[PET-MAD-S 1.6 (machine-learned potential)] InGaPSb [Pmm2], under biaxial strain of -1.6% in the (010) plane: elastic strain energy = 4.900 meV atom⁻¹, mean in-plane stress σ_∥ (positive = tensile) = -1.845 GPa
[PET-MAD-S 1.6 (machine-learned potential)] monoclinic CsH2PO4 [P21/m], under biaxial strain of -0.75% in the (001) plane: elastic strain energy = 0.327 meV atom⁻¹, mean in-plane stress σ_∥ (positive = tensile) = -0.491 GPa
[SevenNet-l3i5 (machine-learned potential)] Ta3WN4 [Imm2], under biaxial strain of +1% in the (010) plane: elastic strain energy = 4.714 meV atom⁻¹, mean in-plane stress σ_∥ (positive = tensile) = 6.929 GPa
[MACE-MPA-0 (machine-learned potential)] In6PAs5 [Pm], +1.5% shear strain between [001] and [100]: elastic strain energy = 0.392 meV atom⁻¹, shear stress τ = 0.283 GPa
[PET-OMAD-S (machine-learned potential)] CaAgZn [C2/m], under biaxial strain of +1.5% in the (001) plane: elastic strain energy = 2.494 meV atom⁻¹, mean in-plane stress σ_∥ (positive = tensile) = 1.243 GPa
[PBEsol] ordered Ta0.25Nb0.75P [C2], +0.75% [100] uniaxial strain: elastic strain energy = 1.041 meV atom⁻¹, uniaxial tensile stress (negative in compression) = 3.022 GPa
[GFN1-xTB (tight binding)] ordered In0.5Al0.5P [P-4m2], under biaxial strain of +0.8% in the (001) plane: elastic strain energy = 0.793 meV atom⁻¹, mean in-plane stress σ_∥ (positive = tensile) = 0.665 GPa
[PET-OMat-S+D3(BJ) (machine-learned potential)] Mg2HfGeO6 [R3], (0001) biaxial strain, ε_∥ = +2.25%, ε_⊥ = 0: elastic strain energy = 14.33 meV atom⁻¹, mean in-plane stress σ_∥ (positive = tensile) = 9.160 GPa